Computed values

Task: estimate the hybrid DFT (HSE06) result for a nearest-neighbor Mg<sub>Si</sub>–F<sub>i</sub> pair in α-quartz silicon dioxide (P3<sub>2</sub>21) (charge -2, spin 1/2, about C1 symmetry, nucleus: F with 1 Si at 1.77 Å and 1 Mg at 2.09 Å, part of the defect, 2.09 Å from the atom with the most spin) (remark: in a test radical the isotropic part was over 25% off the all-electron value).
Answer: principal ¹⁹F hyperfine value (smallest in size) -14.0 MHz, principal ¹⁹F hyperfine value (middle in size) -16.4 MHz, principal ¹⁹F hyperfine value (largest in size) 651 MHz and core-polarization part of the isotropic ¹⁹F hyperfine coupling -154 MHz

Task: estimate the r2SCAN+rVV10 result for the reaction O-H* + O-AlMeCl* → (O)2AlCl* + CH4 (later ligand exchange; following O-H* + AlMe2Cl → O-AlMeCl* + CH4; the grafted Al is bonded to one O and one OH of the surface) on amorphous InGaZnO<sub>4</sub> with 6.9 OH/nm² (1.16 nm² surface cell) (remark: not checked against measurements; one patch of a glass that a learned potential made).
Answer: reaction energy (to the separated products) 0.60 eV, reaction energy (to the separated products, at the best site found) 0.06 eV, reaction energy (to the adsorbed products, before desorption) 0.38 eV and desorption energy of the gaseous product 0.22 eV